First-principles data

| crystal | symmetry | system | theory | vacuum work function [eV] |
|---|---|---|---|---|
| Hf2Cr2C3(101) | C2/m | - | r2SCAN | 3.85 |
| La2SbO(001) | P4/nmm | - | r2SCAN | 1.82 |
| FeCo2(110) | I4/mmm | - | r2SCAN | 4.86 |
| ZrTi2Sb(211) | P42/mmc | - | r2SCAN | 3.52 |
| Li4MgAu(10-13) | P6/mmm | - | r2SCAN | 3.00 |
| MnBe2(11-22) | P63/mmc | - | r2SCAN | 4.49 |
| Sc3CuGe3(113) | C2/m | - | r2SCAN | 4.18 |
| Mg6GaGe2(013) | Immm | - | r2SCAN+rVV10 | 3.69 |
| Nb2NiSi2(001) | C2/m | no spin | r2SCAN | 4.82 |
| Mn5Ga2Si(201) | Cmcm | - | r2SCAN | 4.04 |
| ScTi4N5(010) | Immm | - | r2SCAN | 2.61 |
| Ge3Te4(01-18) | R-3m | - | r2SCAN+D4 | 4.56 |
| Ba2PaO4(010) | Pbam | - | r2SCAN | 1.94 |
| Zr2Ni6Cu(011) | C2/m | no spin | r2SCAN | 4.20 |
| AlB2-type YB2(11-22) | - | - | r2SCAN | 3.02 |
| HfMoN2 | Pnma | (011) surface | r2SCAN | 2.89 |
| Nb2Co3Ga(11-20) | P63/mmc | - | r2SCAN | 4.24 |
| Tc4Al11 | P-1 | (110) surface | r2SCAN | 4.07 |
| TiVCu(102) | P4/nmm | - | r2SCAN | 3.88 |
| Ta4GaSi(221) | P4/mcc | - | r2SCAN | 4.20 |
| Zr3N2(11-20) | R-3c | - | r2SCAN | 3.32 |
| Sc5Ga3 | C2/m | (001) surface | r2SCAN | 3.16 |
| Ge2AsTe6 | C2/c | (20-1) surface | r2SCAN+rVV10 | 5.00 |
| Nb2Cr2C3(10-17) | R-3m | - | r2SCAN | 3.94 |